Calculated properties

With MACE-MPA-0 (machine-learned potential), we obtain for monoclinic MnFe2Ni3 (C2/m) a bulk modulus B of 151 GPa.